DFT results

Nb3Au(100) (Pm-3n)/LuIr2(100) (Fd-3m) interface | r²SCAN+rVV10 | work of separation 5.47 J/m² | shortest interatomic distance across the interface 2.71 angstrom | interfacial contact potential -0.949 eV
rock-salt NbC (space group Fm-3m) | r²SCAN with HSE06's edges | electron Schottky barrier at the interface with GaN(10−10) from r2SCAN using HSE06 band edges 1.25 eV | p-type Schottky barrier height on GaN(10−10) (r2SCAN with HSE06 band edges) 1.95 eV